- hexagonal Sb2Te [P-3m1], +1.6% uniaxial strain along [1-100]: rVV10 average DOS within approximately ±0.2 eV of the Fermi level 0.062 states/eV per atom, strain-induced change in total energy 1.294 meV per atom, applied uniaxial stress (σ > 0 for tension) 0.777 GPa
- orthorhombic Zn3MgCsP3 [Pmm2, No. 25]: MACE-MPA-0 (machine-learned potential) (remark: without LO-TO splitting) top zone-centre optical mode 359 cm^-1
- kotulskite (palladium monotelluride), -2.25% axial strain along [0001] at fixed cross-section: HISS (remark: without LO-TO splitting) top zone-centre optical mode 207 cm^-1
- cubic Au2YMg [Fm-3m, No. 225]: DFT-HSE06 (remark: doubtful: it includes the strain energy of another functional's geometry) ΔHf -0.79 eV per atom
- monoclinic CaAs2O6 [C2/m, No. 12]: optPBE-vdW minimum optical phonon frequency ω_min at the Γ point (imaginary modes negative) -156.2 cm^-1
- Li3GaI4 [I4/mmm]: DFT-r2SCAN mh* (harmonic average over directions) 0.255 m₀, maximum phonon frequency at Γ (simulation cell) 236.7 cm^-1
- orthorhombic PdHf2Si2 [Immm, No. 71], at 4.5 GPa: DFT (LDA) average DOS within approximately ±0.2 eV of the Fermi level 0.522 states/eV per atom
- cubic GaAu2Mn [Fm-3m, No. 225]: DFT-r2SCAN calculated electronic band gap 0.00 eV